- corundum (aluminium oxide), Sb replacing Al, charge -2, Sb relaxed off the site, no free-carrier scattering, 1e20 defects/cm³, averaged over directions: PBEsol (partly with r²SCAN force constants) + T-matrix and Boltzmann transport (remark: the same calculation in r2SCAN missed its lab check on dopants that give free carriers; may not be converged in the phonon mesh; the change in the bonds probably reaches beyond the atoms calculated) lattice thermal conductivity κ_L at 300 K in the mass-only approximation for defect scattering 28.0 W/(m·K)